- Ti3Te5 (space group P-1): LDA density of states within about 0.4 eV of the Fermi energy 0.747 states/eV per atom
- tetragonal In3GaP2As2 (space group P-4m2), neutral antisite Ga on the As sublattice (site 3 of 3), supercell size: 32 atoms: LDA largest single-site spin moment (m_max) 0.000 μB
- tetragonal Ca4PtBiO (space group I4mm): BEEF-vdW density of states within about 0.4 eV of the Fermi energy 0.331 states/eV per atom
- monoclinic Au16CdCu11Zn4 (space group C2/m): r2SCAN (remark: doubtful) density of states within about 0.4 eV of the Fermi energy 0.297 states/eV per atom
- cubic CsRbNbVN4 (space group F-43m): HSE06 (remark: doubtful: the cell and its end members may not have kept one structure) ΔE_mix vs. F-43m CsRbV2N4 and F-43m CsRbNb2N4 4.323 meV/atom
- tetragonal ZrMnFeP2 (space group I-4m2), Sc atom occupying a Zr lattice site, 1 out of 5: PBEsol ΔE_sub -0.18 eV
- BaSr5Pd4Cd4 (space group C2): PBEsol (remark: doubtful: it relaxed to a cell whose proportions differ from the given one's by over 8%) V/N 28.4 Å3/atom
- hexagonal GdInO3, Cd atom occupying an In lattice site, 1 out of 6: PBEsol net spin magnetisation per cell 41 μB, largest single-site spin moment (m_max) 6.856 μB
- monoclinic Ba3TaSn2O9 (space group P2/m), neutral O monovacancy (site 1 of 4), 30-atom supercell, elemental reference states: LDA (remark: doubtful: it includes the strain energy of another functional's geometry) formation energy E_f 3.05 eV
- orthorhombic Cs2ZnSi (space group Cmcm), neutral Cs monovacancy, 32-atom supercell, elemental reference states: PBEsol formation energy E_f 0.86 eV
- BaPbMgF6 (space group Cmcm): PBEsol (remark: doubtful: the cell and its end members may not have kept one structure) ΔE_mix vs. I4/mmm Ba2MgF6 and I4/mmm Pb2MgF6 -17.85 meV/atom
- HfSn3O8 (space group Cm), neutral O interstitial, 36-atom cell, from the pure elements: PBEsol formation energy E_f 1.18 eV
- rhombohedral Rh3S8 (space group R-3), neutral S monovacancy (3-fold site), 33-site supercell, μ_Rh at the Rh-rich limit: HSE06 (remark: doubtful: it includes the strain energy of another functional's geometry) formation energy E_f 0.82 eV
- monoclinic Ba5B4O10F2 (space group C2/c), Be atom occupying a B lattice site (site 2 of 2), 1 out of 8: HSE12 (remark: doubtful) calculated max. energy gap near E_F 3.533 eV
- orthorhombic BaAg2GeS4(001) surface (space group I222), 11.9 Å thick layer: rSCAN conduction band minimum below the vacuum level 3.68 eV
- orthorhombic Co4ZrNbGe4 (space group Cmmm): HSE06 longitudinal wave velocity of the polycrystalline aggregate 6.140 km/s, polycrystalline transverse sound velocity 3.367 km/s, θ_D from elastic constants 465.4 K
- orthorhombic Ti2C(100) surface (space group Pnma), 14.9 Å thick layer: SevenNet-l3i5 (machine-learned potential) γ_surf 2.11 J m⁻²
- monoclinic Ga4BNP4(010) surface (space group Cm), 5.4 Å thick layer: HSE03 calculated direct band gap 1.113 eV
- rhombohedral Ca4Ag2ZnGa (space group R-3m): WC density of states within about 0.2 eV of the Fermi energy 0.563 states/eV per atom
- tetragonal Ti7NbMo2Ni2 (space group I4mm): HSE06 calculated E_gap 0.00 eV
- rhombohedral YSc2Pd4Zn(11-20) surface (space group R-3m), 4.6 Å thick layer: r2SCAN density of states within about 0.2 eV of the Fermi energy 0.622 states/eV per atom
- orthorhombic CrCo2(010) surface (space group Cmcm), 6.4 Å thick layer: MACE-MPA-0 (machine-learned potential) γ_surf 2.62 J m⁻²
- monoclinic BaUTe4 (space group C2/m): r2SCAN calculated E_gap 0.00 eV
- orthorhombic ordered Hf0.5Zr0.5Ge (space group Pmc2_1): HSE06 calculated E_gap 0.00 eV
- CaCrMoO6 (space group Cm): HSE06 largest single-site spin moment (m_max) 1.885 μB
- monoclinic Ga3Al4As7 (space group Cm), neutral As monovacancy (site 6 of 7), supercell size: 28 atoms: r2SCAN (remark: doubtful: the moment doesn't fit the electron count, so bands are partly filled on this k-mesh) net spin magnetisation per cell 0.554 μB, largest single-site spin moment (m_max) 0.090 μB
- rhombohedral NaLi4NBr2 (space group R-3m), neutral Li monovacancy (6-fold site), 32-atom supercell, elemental reference states: r2SCAN formation energy E_f 1.37 eV
- monoclinic ordered Cd0.75Zn0.25S (space group Pm): LDA+U calculated max. energy gap near E_F 0.989 eV, calculated E_LUMO − E_HOMO 0.989 eV
- hexagonal Mg14NbBi (space group P-6m2), neutral Mg monovacancy (next to 12 Mg), 48-atom supercell, elemental reference states: vdW-DF2 (remark: doubtful: it includes the strain energy of another functional's geometry) formation energy E_f 0.29 eV
- rhombohedral Ta3WC3(11-20) surface (space group R3m), 6.1 Å thick layer: PBEsol γ_surf 3.55 J m⁻²
- beta-NaFeO2-type MgSiN2, Sb atom occupying a Mg lattice site, 6.25% Sb-doped: LDA net spin magnetisation per cell 1 μB, largest single-site spin moment (m_max) 0.719 μB
- monoclinic BaH2At (space group Cm), Te atom occupying an At lattice site (22-fold site), 1 out of 8: r2SCAN (remark: doubtful) ΔE_sub 2.16 eV